Computed values

SrCaMgBi2 (space group Cmc2_1)
functional: r2SCAN and r2SCAN+rVV10
static relative permittivity: 18

BaBOF3 (space group P2_1/c)
functional: r2SCAN meta-GGA
Raman shift of the strongest line: 247 1/cm
percent of the area under the Raman spectrum due to the strongest band: 15
Raman scattering efficiency of the most intense mode: 7.7 ×10⁻⁹ per cm per sr
total Raman efficiency S_tot: 52 ×10⁻⁹ per cm per sr
average ion-clamped dielectric constant: 2.42